Calculated properties

Hg₂SnSe₂ in R-3m, #166
functional: r2SCAN+rVV10
net magnetic moment: 0.00 μB/atom

La2BN3 in Cmcm
functional: r²SCAN
volume: 14.3 Å³/atom

TlFeO(CO₃) in Pbcm, #57
functional: r2SCAN+U
largest atomic moment: 3.83 μB
magnetisation: 0.00 T
lead of parallel spins over the best other order: -110 meV per magnetic atom

Ba₃La₂Sb₄ in P2₁2₁2₁, #19
functional: r²SCAN
calculated least direct gap: 0.62 eV

CuGa₃Cr₈Se₁₆ in P-4m2, #115
functional: r²SCAN
volume: 21.1 Å³/atom

GeSiO₄ in P-42₁m, #113
functional: HSE
calculated band gap: 5.21 eV

CdTeO₂F₂ in P2/c, #13
functional: r²SCAN
calculated band gap: 3.73 eV

Ti₂GeO₂ in P1, #1
functional: r²SCAN
formation energy: -2.20 eV/atom

NiTa2O6 in P42/mnm
functional: r²SCAN
shear modulus: 95 GPa
Young's modulus: 247 GPa

LaCu₂InO₅ in Pna2₁, #33
functional: r²SCAN
formation energy: -1.83 eV/atom

Li₅N in P6/mmm, #191
functional: r²SCAN
density: 0.77 g/cm³
energy above competing phases: 77 meV/atom
cohesive energy: 2.33 eV/atom
states at Fermi level: 0.22 per eV per atom

Na2Li2AgCl5 in Immm
functional: r²SCAN
bulk modulus: 34 GPa

Mg₈NiIn₂ in Immm, #71
functional: r²SCAN
net magnetic moment: 0.00 μB/atom

Ag2ZrGa in Pmma
functional: r²SCAN
volume: 18.3 Å³/atom

W4Tc in I4/mmm
functional: r²SCAN
volume: 15.6 Å³/atom

InAlO in P2₁/c, #14
functional: r²SCAN
volume: 17.0 Å³/atom

Ga₂IrO₅ in C2/c, #15
functional: r2SCAN+rVV10
density: 8.64 g/cm³
energy above competing phases: 69 meV/atom
cohesive energy: 5.13 eV/atom
states at Fermi level: 0.17 per eV per atom

Ca₂CuSnGeAs in R3m, #160
functional: r²SCAN
energy given off on taking up N2: 1.54 eV per molecule
mass that the first step takes up as N2: 6.8 %

Ag₂HfSiO₅ in Pm, #6
functional: r²SCAN
net magnetic moment: 0.00 μB/atom

Zr₅Pt₃C (21-32) in P6₃/mcm, #193
functional: r²SCAN
remark: perhaps lowered by a distortion
surface energy: 1.94 J/m2

AlGeBi in Pm
functional: r2SCAN+rVV10
volume: 25.1 Å³/atom

Li₆Mg₇HfP₈ in F-43m, #216
functional: r2SCANh
volume: 19.5 Å³/atom

Cs2ScInF6 in Fm-3m
functional: r²SCAN
bulk modulus: 38 GPa

Li₃Ba₂SrBi₃ in P6₃/mcm, #193
functional: HSE
calculated least direct gap: 1.21 eV